Computed values

HSE06 run on HfP3Y2 (P-3m1), substitutional Sr impurity at the Y site, 1 out of 8 finished: density of states within about 0.4 eV of the Fermi level = 0.177 states/eV per atom
rMS-RPBEl run on Ga6RhY2 (P-3), neutral Rh-on-Ga antisite defect, supercell size: 27 atoms finished: density of states within about 0.4 eV of the Fermi level = 0.502 states/eV per atom
PBEsol+D3 run on Al2BCu4InS8 (C2) finished: hole mass (harmonic mean over directions) = 0.728 m_e
SCAN run on fcc Ir (Fm-3m), substitutional Re atom, dopant: Re, 6.25% finished: density of states within about 0.4 eV of the Fermi level = 0.790 states/eV per atom
HSE06+D3(BJ) run on ZrSnS4 (C2/m), neutral S vacancy (next to 2 Sn and 1 Zr), 36-atom cell, from the pure elements (remark: doubtful: it includes the strain energy of another functional's geometry) finished: defect formation energy = 3.17 eV
HSE06 run on (101)-oriented Fe4RuZr5 surface (P4/mmm), 12.4 Å thick layer finished: density of states within about 0.2 eV of the Fermi level = 0.467 states/eV per atom, spin polarisation near the Fermi level = 5.66 %, largest spin moment on one atom = 3.187 μB
r2SCAN run on NbNi8, (100) thin film, approximately 11 Å thick, {110} in cubic notation, with palladium replacing the outermost nickel finished: calculated band gap = 0.00 eV
PBEsol run on C7Hf2Ta2V3 (R-3m) finished: energy of formation = -0.65 eV per atom
PET-MAD-S 1.6 (machine-learned potential) run on AsBa4Cu4P2Sb (Imm2) finished: bulk modulus = 55 GPa
TASK run on AsBBa2Pd6 (C2/m), neutral H interstitial defect, supercell size: 30 atoms finished: density of states within about 0.4 eV of the Fermi level = 0.417 states/eV per atom
GFN1-xTB (tight binding) run on ordered PbSe0.25Te0.75 (Cmmm) finished: shear modulus (Hill average) = 48.84 GPa, Young's modulus (Hill average) = 125.3 GPa, Poisson's ratio (Hill average) = 0.283, longitudinal speed of sound in a polycrystal = 4.185 km/s, transverse speed of sound in a polycrystal = 2.303 km/s, elastic Debye temperature = 248.5 K
r2SCAN+D4 run on CsO (Cmce), (110) surface, 15.9 Å film finished: ionization potential = 2.04 eV
HSE06 run on (101)-oriented Ga4ScV2 surface (I4/mmm), 4.0 Å thick layer (remark: doubtful: it includes the strain energy of another functional's geometry) finished: surface energy = 1.53 J/m²
SevenNet-0 (machine-learned potential) run on Cu4GeNi2Sc2 (C2/m) finished: shear modulus (Hill average) = 29.28 GPa, Young's modulus (Hill average) = 81.07 GPa, highest zone-centre vibration of the computed cell = 329.0 cm⁻¹, energy of mixing from Sc2Ni6Ge and Sc2Cu6Ge in the C2/m structure = -26.19 meV/atom, Poisson's ratio (Hill average) = 0.385, longitudinal speed of sound in a polycrystal = 4.730 km/s
r2SCAN+rVV10 run on (001)-oriented F6NaRh surface (Fm-3m), 4.2 Å thick layer finished: electron affinity = 7.45 eV
SevenNet-0 (machine-learned potential) run on PdPbF6 (R-3), Cl substituting for F, 1 in 24 finished: substitution energy = 1.50 eV
HSE06 run on (110)-oriented SbSc2Te surface (P4/mmm), 14.5 Å thick layer finished: calculated band gap = 0.00 eV
GW (G₀W₀@r2SCAN) run on wolframite-type O4ScTa finished: calculated band gap = 6.10 eV
BLYP run on ZrTa5Mo6 (Immm), (001) surface, 6.8 Å film (remark: doubtful: it includes the strain energy of another functional's geometry) finished: surface energy = 2.23 J/m²
SevenNet-l3i5+D3(BJ) (machine-learned potential) run on MgCd2ZnS4 (R3m), (11-20) surface, 8.0 Å film finished: surface energy = 0.61 J/m²
LDA run on Mg3Zn5O8 (Pm), neutral O vacancy (site 3 of 8), 32-atom cell, from the pure elements (remark: doubtful: it includes the strain energy of another functional's geometry) finished: defect formation energy = 5.63 eV
PBEsol run on (100)-oriented CaIn7Ir2 surface (I4/mmm), 4.6 Å thick layer finished: surface energy = 0.93 J/m²
BEEF-vdW run on Al3Mo5 (C2/c), substitutional Ti impurity at the Mo site (14-fold site), 1 out of 20 finished: density of states within about 0.4 eV of the Fermi level = 0.590 states/eV per atom
BLYP run on BaHf2O6Pb (Amm2) finished: calculated widest gap near the Fermi level = 3.753 eV, calculated gap between filled and empty levels = 3.753 eV